DFT results

Formula; Space group; System; Functional; Remark; Result
(11-20) CuZnTe2 surface; P3m1, trigonal; film 4.1 angstroms in thickness; r²SCAN+rVV10; -; DOS within ~0.2 eV of E_F 0.474 states/eV per atom
Mn3Fe2Co; -; (010) thin film, thickness: approx. 8 Å, indexing: ordered cell; DFT-PBEsol; doubtful; "length of lattice vector a 2.726 angstrom; unit cell dimension b 11.93 angstrom; mean NN distance 2.338 angstrom; thickness d from the bottommost to the topmost atom 6.372 angstrom"
AgCu2Zn3; P4/mmm, tetragonal; -; WC; -; lowest Γ-point phonon frequency excluding acoustic modes (imaginary reported as negative) 92.27 cm^-1
Hf16Zr4C15N; Cm, monoclinic; -; DFT (r2SCAN); -; "length of lattice vector a 14.77 angstrom; unit cell dimension b 9.222 angstrom; c lattice constant 10.44 angstrom"
Mg2LaAg; F-43m; K substituting for La, 1 in 8; r²SCAN+D3(BJ); -; DOS within ~0.4 eV of E_F 0.600 states/eV per atom
Zr2PtSi2; Immm, orthorhombic; -; DFT (r2SCAN); -; "length of lattice vector a 3.797 angstrom; unit cell dimension b 5.393 angstrom; c lattice constant 8.267 angstrom; volumetric mass density 8.509 g cm⁻³; mean NN distance 2.551 angstrom; average distance d_avg from Pt to the 4 nearest atoms 2.430 angstrom"
(001) FeCo5Ga6 surface; Immm, orthorhombic; film 12.0 angstroms in thickness; hybrid DFT (HSE06); -; DOS within ~0.2 eV of E_F 0.265 states/eV per atom
CrMoF6; R-3, rhombohedral; vanadium-on-molybdenum substitution, site fraction 1/4; HISS; -; "calculated widest gap in the density of states around E_F 3.693 eV; calculated occupied-unoccupied gap 3.693 eV; total spin moment per cell 23 μB; maximum atom-resolved spin moment 2.607 μB"